Simulation summary

Task: estimate the r²SCAN result for an ordered alloy with Ag on 1 of 16 Cu sites in Cu in Fm-3m (neutral Cu15Ag cell of symmetry Im-3m, in tension along [110], other stresses relaxed).
Answer: d(Cu–Cu) (most elongated Cu–Cu bond, tensile strain ε = 8.1%) 2.764 Å, d(Cu–Cu) (most elongated Cu–Cu bond, tensile strain ε = 8.8%) 2.785 Å and d(Cu–Cu) (most elongated Cu–Cu bond, tensile strain ε = 10%) 2.827 Å